Simulation summary

When an O atom (neighbours Ga at 1.92 Å (which has 4 O), Ga at 1.99 Å (4 O), In at 2.10 Å (5 O), Zn at 2.32 Å (4 O); 3.8 Å from the defect) at an O vacancy (charge +2; the missing O was bonded to 2 Ga and 1 Zn; nearest metals Zn at 1.9 Å, Ga at 2.2 Å, Zn at 2.5 Å, Zn at 2.6 Å and Ga at 2.9 Å) in amorphous In-Ga-Zn-O (In:Ga:Zn = 1:1:2) is calculated with r²SCAN (remark: such values missed their lab check; a learned potential made the glass; includes a lasting rearrangement of the glass), the ¹⁷O quadrupolar coupling constant C_Q is 2.85 MHz and the EFG tensor asymmetry is 0.36.

We ran r²SCAN on an O atom (bonded to 3 Ga; 3.63 Å from the defect) at interstitial H (charge +1; as a hydroxyl; nearest metals Ga at 2.3 Å, Zn at 2.5 Å, Ga at 2.5 Å, Ga at 2.5 Å and Zn at 2.8 Å) in amorphous In-Ga-Zn-O (In:Ga:Zn = 1:4:1) (remark: such values missed their lab check; a learned potential made the glass) and found that its ¹⁷O quadrupolar coupling constant C_Q is 4.38 MHz and its EFG tensor asymmetry is 0.83.

We ran LAK on r²SCAN geometries on an O atom (bonded to 2 In and 1 Ga; 2.87 Å from the defect) at an O vacancy holding two H (charge +2; as one H on metal and a hydroxyl; the missing O was bonded to 2 In and 1 Ga; nearest metals Ga at 1.8 Å, In at 2.1 Å, In at 3.0 Å, Ga at 3.7 Å and Ga at 3.7 Å) in amorphous form of InGaZnO4 (remark: such values missed their lab check; a learned potential made the glass) and found that its ¹⁷O quadrupolar coupling constant C_Q is 3.66 MHz.

We ran HSE06 on r²SCAN geometries on an O atom (bonded to 1 In and 2 Ga at 1.82 to 2.10 Å) in amorphous In-Ga oxide (In:Ga = 1:1) (defect-free, quenched sample 4) (remark: such values missed their lab check; a learned potential made the glass) and found that its ¹⁷O quadrupolar coupling constant C_Q is 5.95 MHz.

We ran LAK on r²SCAN geometries on an O atom (bonded to 2 In and 1 Ga at 1.82 to 2.16 Å) in amorphous In-Ga-Zn-O (In:Ga:Zn = 4:1:1) (no defects, quench #3) (remark: such values missed their lab check; a learned potential made the glass) and found that its ¹⁷O quadrupolar coupling constant C_Q is 5.13 MHz.

When an O atom (bonded to 3 In and 1 Zn; 3.09 Å from the defect) at interstitial H (charge -1; as H on metal; nearest metals In at 1.7 Å, Zn at 2.3 Å, Ga at 3.0 Å, In at 3.4 Å and In at 3.4 Å) in amorphous In-Ga-Zn-O (In:Ga:Zn = 2:1:1) is calculated with LAK on r²SCAN geometries (remark: such values missed their lab check; a learned potential made the glass; usually not the lowest form at this charge), the ¹⁷O quadrupolar coupling constant C_Q is -2.28 MHz.

We ran r²SCAN on an O atom (bonded to 2 Ga and 1 Zn at 1.86 to 1.99 Å) in amorphous In-Ga-Zn-O (In:Ga:Zn = 2:2:1) (no defects, quench #4) (remark: such values missed their lab check; a learned potential made the glass) and found that its ¹⁷O quadrupolar coupling constant C_Q is 5.51 MHz and its EFG tensor asymmetry is 0.55.

We ran LAK on r²SCAN geometries on an O atom (bonded to 3 In; to 4 In without the defect; 2.94 Å from the defect) at interstitial H (charge -1; as a hydroxyl; nearest metals In at 2.6 Å, In at 2.8 Å, Zn at 2.8 Å, In at 2.9 Å and Zn at 3.0 Å) in amorphous In-Ga-Zn-O (In:Ga:Zn = 4:2:3) (remark: such values missed their lab check; a learned potential made the glass; it may ionize in a larger cell; metals trap two of the electrons, and in HSE06 such forms are almost never as stable as charge +1; the sign means little, as η is near 1) and found that its ¹⁷O quadrupolar coupling constant C_Q is -4.27 MHz.

When an O atom (bonded to 4 Zn; 2.95 Å from the defect) at an O vacancy holding one H (charge -1; as H on metal; the missing O was bonded to 4 Zn; nearest metals Zn at 1.4 Å, Zn at 1.6 Å, Zn at 1.8 Å, Zn at 2.2 Å and Zn at 3.6 Å) in a-Ga-Zn-O (cation ratio Ga:Zn = 1:5) is calculated with HSE06 on r²SCAN geometries (remark: such values missed their lab check; a learned potential made the glass; metals trap two of the electrons, and in HSE06 such forms are almost never as stable as charge +1), the ¹⁷O quadrupolar coupling constant C_Q is -1.90 MHz.

When an O atom (bonded to 3 Ga; 3.21 Å from the defect) at an O vacancy (charge 0; the missing O was bonded to 3 Ga; nearest metals Ga at 1.6 Å, Ga at 1.6 Å, Ga at 2.3 Å, Ga at 3.3 Å and Ga at 3.7 Å) in a-Ga-Zn-O (cation ratio Ga:Zn = 5:1) is calculated with HSE06 on r²SCAN geometries (remark: such values missed their lab check; a learned potential made the glass), the ¹⁷O quadrupolar coupling constant C_Q is 4.57 MHz.

When an O atom (bonded to 2 In and 1 Ga; 3.04 Å from the defect) at interstitial H (charge +1; as a hydroxyl; nearest metals Zn at 2.4 Å, Ga at 2.4 Å, In at 2.4 Å, Ga at 2.8 Å and In at 2.8 Å) in amorphous In-Ga-Zn-O (In:Ga:Zn = 1:2:1) is calculated with HSE06 on r²SCAN geometries (remark: such values missed their lab check; a learned potential made the glass), the ¹⁷O quadrupolar coupling constant C_Q is 5.19 MHz.

We ran r²SCAN on an O atom (bonded to 3 Ga at 1.87 to 1.93 Å) (the lower in coupling of 2 such) in amorphous form of Ga2O3 (no defects, quench #1) (remark: such values missed their lab check; a learned potential made the glass) and found that its ¹⁷O quadrupolar coupling constant C_Q is 5.85 MHz and its EFG tensor asymmetry is 0.48.

When an O atom (bonded to 2 In and 1 Zn; 3.76 Å from the defect) at interstitial H (charge +1; as a hydroxyl; nearest metals In at 2.3 Å, Zn at 2.5 Å, In at 2.6 Å, In at 2.6 Å and In at 2.9 Å) in a-In-Zn-O (cation ratio In:Zn = 1:1) is calculated with LAK on r²SCAN geometries (remark: such values missed their lab check; a learned potential made the glass; the sign means little, as η is near 1), the ¹⁷O quadrupolar coupling constant C_Q is -3.65 MHz.

When an O atom (bonded to 3 In and 1 Zn; 2.53 Å from the defect) at an O vacancy (charge 0; the missing O was bonded to 1 In, 1 Ga and 1 Zn; nearest metals Zn at 1.5 Å, Ga at 1.7 Å, In at 2.7 Å, Zn at 3.2 Å and Zn at 3.4 Å) in amorphous In-Ga-Zn-O (In:Ga:Zn = 5:1:6) is calculated with LAK on r²SCAN geometries (remark: such values missed their lab check; a learned potential made the glass; it may ionize in a larger cell), the ¹⁷O quadrupolar coupling constant C_Q is 1.47 MHz.

When an O atom (bonded to 1 In and 3 Zn at 1.92 to 2.16 Å) in a-In-Zn-O (cation ratio In:Zn = 1:3) (no defects, quench #2) is calculated with HSE06 on r²SCAN geometries (remark: such values missed their lab check; a learned potential made the glass), the ¹⁷O quadrupolar coupling constant C_Q is -1.10 MHz.

We ran r²SCAN on an O atom (bonded to 2 In and 1 Ga; 3.59 Å from the defect) at an O vacancy (charge 0; the missing O was bonded to 2 In and 1 Ga; nearest metals Ga at 1.6 Å, In at 1.7 Å, In at 2.2 Å, Zn at 2.7 Å and Ga at 2.7 Å) in amorphous In-Ga-Zn-O (In:Ga:Zn = 1:3:2) (remark: such values missed their lab check; a learned potential made the glass) and found that its ¹⁷O quadrupolar coupling constant C_Q is 5.42 MHz and its EFG tensor asymmetry is 0.21.

We ran HSE06 on r²SCAN geometries on an O atom (bonded to 2 In and 2 Zn; 3.92 Å from the defect) at interstitial H (charge +1; as a hydroxyl; nearest metals Ga at 2.4 Å, In at 2.4 Å, In at 2.7 Å, Zn at 2.8 Å and Zn at 3.0 Å) in amorphous In-Ga-Zn oxide (In:Ga:Zn = 2:1:2) (remark: such values missed their lab check; a learned potential made the glass) and found that its ¹⁷O quadrupolar coupling constant C_Q is -3.90 MHz.

When an O atom (bonded to 2 In and 2 Zn; 3.83 Å from the defect) at an O vacancy (charge +2; the missing O was bonded to 2 In and 2 Zn; nearest metals In at 2.2 Å, Zn at 2.3 Å, Zn at 2.4 Å, In at 2.6 Å and Zn at 3.4 Å) in a-In-Zn-O (cation ratio In:Zn = 1:2) is calculated with LAK on r²SCAN geometries (remark: such values missed their lab check; a learned potential made the glass; includes a lasting rearrangement of the glass; the sign means little, as η is near 1), the ¹⁷O quadrupolar coupling constant C_Q is -3.89 MHz.

We ran HSE06 on r²SCAN geometries on an O atom (bonded to 2 Ga and 1 Zn at 1.82 to 2.05 Å) in amorphous Ga-Zn oxide (Ga:Zn = 1:2) (defect-free, quenched sample 2) (remark: such values missed their lab check; a learned potential made the glass; the sign means little, as η is near 1) and found that its ¹⁷O quadrupolar coupling constant C_Q is 5.25 MHz.

When an O atom (bonded to 3 In; 3.10 Å from the defect) at interstitial H (charge -1; as H on metal; nearest metals In at 1.9 Å, In at 2.1 Å, In at 3.6 Å, In at 3.7 Å and In at 3.8 Å) in amorphous In-Zn oxide (In:Zn = 2:1) is calculated with LAK on r²SCAN geometries (remark: such values missed their lab check; a learned potential made the glass; usually not the lowest form at this charge), the ¹⁷O quadrupolar coupling constant C_Q is 3.51 MHz.

We ran HSE06 on r²SCAN geometries on an O atom (neighbours Zn at 1.90 Å (which has 4 O), Zn at 1.93 Å (4 O), In at 2.04 Å (4 O); 2.77 Å from the defect) at an O vacancy holding two H (charge 0; as two H on metals; the missing O was bonded to 3 In; nearest metals In at 2.0 Å, In at 2.3 Å, In at 2.8 Å, Zn at 3.5 Å and Zn at 3.6 Å) in a-In-Zn-O (cation ratio In:Zn = 1:5) (remark: such values missed their lab check; a learned potential made the glass) and found that its ¹⁷O quadrupolar coupling constant C_Q is 5.01 MHz and its EFG tensor asymmetry is 0.30.

We ran r²SCAN on an O atom (bonded to 2 In and 1 Ga; 3.51 Å from the defect) at an O vacancy holding one H (charge -1; as H on metal; the missing O was bonded to 1 In, 2 Ga and 1 Zn; nearest metals Ga at 1.3 Å, In at 1.7 Å, Zn at 2.7 Å, Ga at 3.1 Å and Zn at 3.3 Å) in amorphous In-Ga-Zn-O (In:Ga:Zn = 2:1:3) (remark: such values missed their lab check; a learned potential made the glass; metals trap two of the electrons, and in HSE06 such forms are almost never as stable as charge +1) and found that its ¹⁷O quadrupolar coupling constant C_Q is 4.28 MHz and its EFG tensor asymmetry is 0.51.

When an O atom (bonded to 4 In; 2.57 Å from the defect) at an O vacancy (charge +2; the missing O was bonded to 4 In; nearest metals In at 2.3 Å, In at 2.4 Å, In at 2.5 Å, In at 2.6 Å and In at 3.6 Å) in amorphous In-Ga-Zn-O (In:Ga:Zn = 3:1:1) is calculated with r²SCAN (remark: such values missed their lab check; a learned potential made the glass), the ¹⁷O quadrupolar coupling constant C_Q is -2.25 MHz and the EFG tensor asymmetry is 0.26.

We ran LAK on r²SCAN geometries on an O atom (bonded to 3 In and 1 Ga at 1.94 to 2.42 Å) in a-In-Ga-O (cation ratio In:Ga = 2:1) (no defects, quench #2) (remark: such values missed their lab check; a learned potential made the glass) and found that its ¹⁷O quadrupolar coupling constant C_Q is -1.20 MHz.